DFT results

- rhombohedral K$_4$Pt in #166: r2SCAN+rVV10 shear modulus 3 GPa, Young's modulus 8 GPa
- monoclinic nickel dichromate in #4: r2SCAN+U shear modulus 22 GPa, Young's modulus 55 GPa